| Compound | Space group | Case | Theory | Result | observed |
|---|---|---|---|---|---|
| monoclinic RbFeTi₃O₈ | Cm, #8 | - | r2SCAN+U | mass density 4.41 g/cm³; energy relative to competing phases 14 meV/atom | - |
| tetragonal Mn₈Co | I4/mmm, #139 | - | r2SCAN | mass density 6.54 g/cm³; energy relative to competing phases 34 meV/atom; cohesive energy per atom 3.44 eV atom⁻¹; density of states at the Fermi level 0.73 per eV per atom | - |
| LiCaBi | Pnma | - | r2SCAN | mass density 5.45 g/cm³; energy relative to competing phases -80 meV/atom; cohesive energy per atom 2.95 eV atom⁻¹ | - |
| tetragonal Ni₁₂P₅ | - | - | r2SCAN | mass density 7.80 g/cm³; energy relative to competing phases -2 meV/atom; cohesive energy per atom 4.75 eV atom⁻¹; density of states at the Fermi level 0.55 per eV per atom | density = 7.64 g/cm³ (X-ray) |
| Li2ZnGeO4 | Pc | - | r2SCAN+rVV10 | mass density 4.20 g/cm³; energy relative to competing phases -21 meV/atom; cohesive energy per atom 4.62 eV atom⁻¹ | - |
| orthorhombic Sr₂₃YbZr₄O₃₂ | Cmmm, #65 | - | r2SCAN | mass density 4.91 g/cm³; energy relative to competing phases 26 meV/atom; cohesive energy per atom 5.78 eV atom⁻¹ | - |
| orthorhombic YFeB₂ | Pnma, #62 | - | r2SCAN | mass density 5.84 g/cm³; energy relative to competing phases 52 meV/atom; cohesive energy per atom 5.70 eV atom⁻¹; density of states at the Fermi level 0.27 per eV per atom | - |
| Zr3O | P6322 | - | r2SCAN | mass density 6.70 g/cm³; energy relative to competing phases 7 meV/atom; cohesive energy per atom 6.49 eV atom⁻¹; density of states at the Fermi level 0.69 per eV per atom | - |
| Ce2MgNi2 | P4/mbm | - | r2SCAN+rVV10 | mass density 6.99 g/cm³; energy relative to competing phases 99 meV/atom; cohesive energy per atom 4.28 eV atom⁻¹; density of states at the Fermi level 1.28 per eV per atom | - |
| orthorhombic HfNb₃C | Pnma, #62 | - | r2SCAN | mass density 9.76 g/cm³; energy relative to competing phases 298 meV/atom; cohesive energy per atom 6.80 eV atom⁻¹; density of states at the Fermi level 0.60 per eV per atom | - |
| Pb3ZnNb2O9 | Cm | - | r2SCAN | mass density 8.25 g/cm³; energy relative to competing phases 32 meV/atom; cohesive energy per atom 5.31 eV atom⁻¹ | - |
| monoclinic Bi₇Al₈W(BO₃)₁₆ | C2, #5 | - | r2SCAN | mass density 4.36 g/cm³; energy relative to competing phases 92 meV/atom; cohesive energy per atom 6.03 eV atom⁻¹ | - |
| Sn6GeO8 | P63mc | - | r2SCAN | mass density 5.23 g/cm³; energy relative to competing phases 41 meV/atom; cohesive energy per atom 4.53 eV atom⁻¹ | - |
| monoclinic ScZrSe₆ | Pm, #6 | - | optB86b-vdW | mass density 5.35 g/cm³; energy relative to competing phases 55 meV/atom; density of states at the Fermi level 0.28 per eV per atom | - |
| tetragonal ordered CdTe₀.₅Se₀.₅ | I4̄2d, #122 | - | r2SCAN+rVV10 | mass density 5.71 g/cm³; energy relative to competing phases 7 meV/atom; cohesive energy per atom 2.57 eV atom⁻¹ | - |
| γ-SrRh₂As₂ | - | - | r2SCAN | mass density 7.38 g/cm³; energy relative to competing phases 7 meV/atom; cohesive energy per atom 4.57 eV atom⁻¹; density of states at the Fermi level 0.60 per eV per atom | - |
| LiSi2N3 | Cmc21 | - | r2SCAN+rVV10 | mass density 3.02 g/cm³; energy relative to competing phases -110 meV/atom; cohesive energy per atom 5.64 eV atom⁻¹ | - |
| Rh2WO6 | P42/mnm | - | r2SCAN | mass density 8.31 g/cm³; energy relative to competing phases -5 meV/atom; cohesive energy per atom 5.50 eV atom⁻¹ | - |
| zircon-type LuAsO₄ | - | - | r2SCAN | mass density 6.91 g/cm³; energy relative to competing phases -207 meV/atom; cohesive energy per atom 5.67 eV atom⁻¹ | - |
| zircon-type HfSiO₄ | - | - | SCAN | mass density 7.02 g/cm³ | density = 6.97 g/cm³ (hafnon (zircon type)) |
| orthorhombic ScNi₄P₃ | Amm2, #38 | - | r2SCAN | mass density 6.15 g/cm³; energy relative to competing phases 85 meV/atom; cohesive energy per atom 4.86 eV atom⁻¹; density of states at the Fermi level 0.47 per eV per atom | - |
| monoclinic MnPtSb₆ | C2/m, #12 | - | r2SCAN | mass density 7.64 g/cm³; energy relative to competing phases 47 meV/atom; cohesive energy per atom 3.23 eV atom⁻¹; density of states at the Fermi level 0.40 per eV per atom | - |
| monoclinic SbTe₁₆Se₇O₅₆ | Cm, #8 | - | HSE06+D3 | mass density 4.97 g/cm³; energy relative to competing phases 64 meV/atom | - |
| cubic Hf₃InC | Pm3̄m, #221 | no spin | r2SCAN | mass density 12.07 g/cm³; cohesive energy per atom 6.36 eV atom⁻¹; density of states at the Fermi level 0.409 per eV per atom | - |